First-principles data

crystal & space group & case & method & remark & formation energy [eV per atom] \\
\hline
In3AlB2P6 & Cm & - & PBE & - & -0.04 \\
KP2 & Fd-3m & - & r2SCAN & doubtful & 0.12 \\
TiSnSe4 & P2/m & - & optB88-vdW & - & -0.68 \\
LaTi2BiO6 & R32 & - & r2SCAN & - & -2.89 \\
Ge2Pb9C & P3m1 & - & PBEsol & - & 0.62 \\
TaNb3Se8 & P2/m & - & SevenNet-l3i5 (machine-learned potential) & doubtful: it includes the strain energy of another functional's geometry & -0.77 \\
Ta3Nb3C2As4 & P-3m1 & - & r2SCAN & - & -0.32 \\
Pb2HfTiO6 & P4mm & - & rev-vdW-DF2 & doubtful: it includes the strain energy of another functional's geometry & -2.65 \\
AgAuSe & Cmcm & - & PW91 & doubtful: it includes the strain energy of another functional's geometry & 0.04 \\
Hf2TiNbN4 & Imma & Imma ordering, 46% unlike pairs & PBE & - & -1.54 \\
MoWS2Te2 & P-6m2 & - & PBE+D3(BJ) & - & -0.55 \\
Sr2HfPbO6 & I4/m & - & SevenNet-l3i5 (machine-learned potential) & - & -2.55 \\
Pt6PbSb & P4/mmm & - & PBE & - & -0.09 \\
ZrMoN2 & P-3m1 & P-3m1 ordering, 8% unlike pairs & PBEsol & - & -1.01 \\
HoFe2Sn2 & I4/mmm & - & MACE-MPA-0 (machine-learned potential) & - & -0.11 \\
IrAgNiAl9 & P4mm & - & LDA & - & -0.21 \\